DFT results

[r2SCAN+U] monoclinic Ca4FeAl5Si6O24(OH)2 (space group Pm, #6): K_0 = 127 GPa
[r2SCAN] monoclinic Fe13Ge2 (space group C2/m, #12), (40-1) facet: γ_surf = 2.2 J/m²
[r2SCAN] hexagonal Ti2P (space group P-62m, #189): ΔE_f = -1.2 eV/atom
[the Boltzmann equation for a metal (on r2SCAN's electron-phonon coupling, with PBEsol's spin-orbit correction)] trigonal Y2HfN3 (space group P-3m1, #164): r2SCAN electron mean free path at 300 K, including any spin-orbit correction = 10.7 nm, ρ_ph(300 K) from r2SCAN with any SOC correction = 15.70 μΩ-cm, r2SCAN resistivity of a square wire of width 8 nm at 300 K, including any spin-orbit correction = 33.0 μΩ-cm, electron Drude lifetime τ_D at T = 300 K from r2SCAN, with spin–orbit correction if any = 11.6 fs, resistivity anisotropy ρ_max/ρ_min (r2SCAN, with any spin-orbit correction) = 1.28, r2SCAN electron-phonon resistivity at 300 K in the lowest-resistivity direction, including any SOC correction = 14.56 μΩ-cm
[r2SCAN+rVV10] trigonal HfTeSe (space group P3m1, #156): net magnetization = 0.0 μB per atom
[strained cells' levels (r2SCAN, without spin-orbit coupling)] tetragonal ZnBeSe2 (space group I-42d, #122): conduction-band deformation potential = 2.6 eV
[r2SCAN+rVV10] B2 ScCu, (110) facet: γ_surf = 1.6 J/m²
[Boltzmann equation in the hybrid HSE06] cubic Y3ScO6 (space group Ia-3, #206), temperature: 300: direction-averaged lattice thermal conductivity κ_lat at 300 K from the HSE06 phonon BTE = 8.35 W m-1 K-1, HSE06-BTE phonon thermal conductivity at 300 K, minimised over all directions = 8.35 W m-1 K-1, HSE06 Boltzmann-transport lattice thermal conductivity anisotropy (highest/lowest direction) at 300 K = 1.00, average phonon linewidth-to-frequency ratio at 300 K from the Boltzmann transport equation with HSE06 = 1.82 %, HSE06 BTE fraction of phonon thermal conductivity arising from intermode tunneling at 300 K = 9.84 %